Simulation summary

Within r²SCAN0, SnPb2SiO8 [Cmmm] is found to have a calculated minimum direct band gap of 2.294 eV. NaLa2TaSO5 [Pc] was studied in MACE-MPA-0+D3(BJ) (machine-learned potential), where its incompressibility equals 61 GPa. Within DFT-HSE06, ZnNi5V4O16 [C2/m] is found to have a heat of formation of -2.0 eV per atom. Nb2VRh [P4/mmm] ((001) biaxial strain, ε∥ = +4.5%, ε⊥ = 0) was studied in DFT-PBEsol (remark: without LO-TO splitting), where its top zone-centre optical mode equals 242 cm⁻¹. Within DFT-HSE06, GePb5C2 [Pmm2] is found to have a lowest zone-center optical phonon frequency (negative if imaginary) of 12.74 cm⁻¹. Within PET-OMat-S (machine-learned potential), NiCu [Pm-3m] (remark: without LO-TO splitting) is found to have a top zone-centre optical mode of 265 cm⁻¹. NbCoGa2 [P4/mmm] (-3% uniaxial strain along [100], other dimensions held) was studied in HSE12s (remark: doubtful), where its strain energy per atom equals 7.526 meV/atom and its uniaxial tensile stress (negative in compression) equals -4.673 GPa. Within DFT-r2SCAN, Ba2InBiO6 [R-3] (remark: without LO-TO splitting) is found to have a top zone-centre optical mode of 670 cm⁻¹. BaCaAgAu2 [I-4m2] was studied in DFT-PBEsol, where its mean atomic volume equals 26 Å^3/atom. Within BEEF-vdW, Mg4Rh3Ni [R-3m] is found to have a mean atomic volume of 15 Å^3/atom. AgScSnS4 [Imma] was studied in DFT-r2SCAN, where its heat of formation equals -1.1 eV per atom. SiC2N4 [Pn-3m] (pressure: 2 GPa) was studied in r²SCAN+D4 (remark: without LO-TO splitting), where its top zone-centre optical mode equals 2503 cm⁻¹. Within EAM (force field), Pd4Au [Immm] is found to have a GH of 41.96 GPa, an aggregate Young's modulus Y (VRH) of 117.0 GPa, a Poisson's ratio (Hill) of 0.394, a polycrystalline P-wave velocity of 4.192 km/s, a vt (polycrystal) of 1.754 km/s and a Debye temperature from elastic wave velocities of 238.7 K. Within r²SCAN+rVV10, ScInSb2Te6 [R3m] (in the ScBiSb2Te6 lattice) is found to have a density of states within about 0.2 eV of the Fermi energy of 0.137 states/eV per atom. PbB2ZrS3O3 [P1] was studied in DFT-r2SCAN, where its mean atomic volume equals 17 Å^3/atom. Within DFT-PBEsol, KSePS [Cc] is found to have an average P-site bond length (first coordination sphere) of 2.037 Å. Within PET-OMAD-S (machine-learned potential), MgAg4P2 [P42/mnm] is found to have a heat of formation of -0.1 eV per atom. Within DFT-PBEsol, Y2LuAlS6 [R3] is found to have a lowest zone-center optical phonon frequency (negative if imaginary) of 83.30 cm⁻¹, an average high-frequency dielectric constant of 6.954, a directionally averaged long-wavelength refractive index of 2.637 and a double refraction (ne − no) of -0.013. Within PBEsol+D3+SOC, ordered Mg0.5Zn0.5Se [P3m1] is found to have an electron effective mass m* of 0.13 m_e. TaAgZn2 [P4mm] (in the TaCuZn2 lattice) was studied in DFT-HSE06, where its calculated electronic band gap equals 0.0 eV. Within DFT-r2SCAN, Co8RhPt [P4/m] is found to have a heat of formation of 0.0 eV per atom. Within DFT-r2SCAN, Nb3B4 [Immm] is found to have a lowest zone-center optical phonon frequency (negative if imaginary) of 197.1 cm⁻¹. Within DFT-r2SCAN, C15 NbCr2 [Fd-3m] (uniaxial strain ε = -1.2% along [110]) is found to have a lowest zone-center optical phonon frequency (negative if imaginary) of 196.0 cm⁻¹. ordered In0.8Ga0.2P0.2As0.8 [R3m] ((0001) biaxial strain, ε∥ = +4.5%, ε⊥ = 0) was studied in PET-OMat-S (machine-learned potential), where its lowest zone-center optical phonon frequency (negative if imaginary) equals 34.01 cm⁻¹. CaMgS2 [Cmcm] was studied in DFT-r2SCAN, where its electron effective mass m* equals 0.57 m_e. Within DFT-PBEsol, InAlGa2Se6 [Cm] (remark: without LO-TO splitting) is found to have a top zone-centre optical mode of 307 cm⁻¹. LaPd2In [R-3m] was studied in DFT-PBEsol (remark: without LO-TO splitting), where its top zone-centre optical mode equals 176 cm⁻¹. Within DFT-r2SCAN, InGaAlBP4 [I-4] is found to have a heat of formation of -0.4 eV per atom. Within DFT-HSE06, ordered Ga0.75Al0.25P [Cm] is found to have a calculated electronic band gap of 1.4 eV. Eu2Cu2In [Immm] was studied in PET-OMat-S (machine-learned potential), where its incompressibility equals 45 GPa. ordered Na0.25Li0.75H [Pm-3m] was studied in DFT-PBEsol, where its GH equals 33.43 GPa, its aggregate Young's modulus Y (VRH) equals 74.70 GPa, its highest Γ-point phonon frequency of the simulation cell equals 1140 cm⁻¹, its mixing energy relative to LiH and NaH in the Fm-3m structure equals 58.73 meV/atom, its Poisson's ratio (Hill) equals 0.117 and its polycrystalline P-wave velocity equals 8.639 km/s. Mo2RhCo [Pmmm] (uniaxial strain ε = +1.2% along [001]) was studied in DFT-HSE06, where its density of states within about 0.2 eV of the Fermi energy equals 0.397 states/eV per atom, its average vF equals 6.925 10⁵ m/s, its strain energy per atom equals 2.834 meV/atom and its uniaxial tensile stress (negative in compression) equals 5.631 GPa.